Q: What does kinetic Monte Carlo on BEEF-vdW (VASP) give for the oxygen adlayer formed by exposing Co(0001) to 30 langmuirs of O2 at 400 K?
A: The coverage of adsorbed oxygen is 0.33 ML.

Task: estimate the kinetic Monte Carlo on r2SCAN (VASP) result for the oxygen adlayer formed by exposing Ti(0001) to 1000 langmuirs of O2 at 250 K.
Answer: coverage of adsorbed oxygen 1 ML

Q: What does kinetic Monte Carlo on r2SCAN (VASP, hop ceiling: 0.2) give for the oxygen adlayer formed by exposing Rh(111) to 530 langmuirs of O2 at 300 K?
A: The coverage of adsorbed oxygen is 0.48 ML.

Task: estimate the kinetic Monte Carlo on BEEF-vdW (VASP) result for the oxygen adlayer formed by exposing Ni(111) to 3 langmuirs of O2 at 350 K.
Answer: coverage of adsorbed oxygen 0.17 ML